Calculated properties

compound  space group  method  result
Sc₄GaSe₂S  P2/m, #10  DFT (r2SCAN)  real part of the dielectric function at 633 nm 0.44; imaginary part of the dielectric constant at a wavelength of 633 nm 11
Zr₂CuP  Amm2, #38  DFT (r2SCAN)  electric field gradient Vzz at Cu 3.07 ×10²¹ V/m²; EFG asymmetry parameter η at the Cu site 0.33; modulus of the copper nuclear quadrupole coupling e²Qq/h 16.3 MHz; highest NQR transition frequency for Cu 8.32 MHz; electric field gradient Vzz at P -1.42 ×10²¹ V/m²; EFG asymmetry parameter η at the P site 0.87
GeV₄Se₈  I-4m2, #119  DFT (r2SCAN)  magnetization M 0.59 μB per atom
D024 HfPt3  P63/mmc  DFT (r2SCAN)  L* 78; CIELAB a* 2; CIE b* 0.00; C* 2
Ba₂RhZn  R3m, #160  r²SCAN+rVV10  ρ × λ (worst axis) 28.0 ×10⁻¹⁶ Ω m²; transport spin polarization -4 %
YMgCo₄  F-43m, #216  DFT (r2SCAN)  E_form -0.07 eV per atom
ordered Ga₀.₅Al₀.₅  I4₁/amd, #141  DFT (r2SCAN)  ħω_p 12.31 eV; r.m.s. Fermi speed 16.2 ×10⁵ m/s; λ × ρ0 5.45 ×10⁻¹⁶ Ω m²; smallest principal plasma frequency 12.25 eV; largest principal plasma frequency 12.42 eV; electrical resistivity times electron mean free path (ρ·λ) for transport along the best axis 5.26 ×10⁻¹⁶ Ω m²
Ge2VI6  C2/m  hybrid DFT (HSE06)  largest magnitude of the magnetisation integrated over one V-centred atomic sphere 2.70 Bohr magnetons